First-principles data

Compound; Space group; System; Theory; Remark; Result
rhombohedral LaAlO₃; No. 167; vacancy on the La sublattice (V_La), in its lowest form at each charge; DD-r2SCAN; not checked against measurements; (3-/2-) charge transition level above the VBM 1.25 eV
GeAsSe; No. 52; H substituting for Se (H_Se); DD-RSH-CAM; "a charge may not be stable; this method missed its lab check"; "(0/+) charge transition level above the VBM 1.19 eV; (0/+) charge transition level below the CBM 1.29 eV; (-/0) charge transition level above the VBM 1.40 eV; (-/0) charge transition level below the CBM 1.08 eV"
B adatom defect in free-standing monolayer WSe₂ (2H phase); -; -; HSE; "the same atoms are lower as another defect; a charge is only barely stable; such values missed their lab check"; "(-/0) charge transition level above the VBM 1.98 eV; (-/0) charge transition level below the CBM 0.09 eV; (0/-1) charge transition level relative to the vacuum level -3.49 eV"
ordered Ga₀.₁₂₅Al₀.₈₇₅N; No. 8; B interstitial (Bᵢ), an ordered alloy; DD-RSH-CAM; "a lower state may be missing; this method missed its lab check"; "(-/0) charge transition level above the VBM 4.58 eV; (-/0) charge transition level below the CBM 1.41 eV"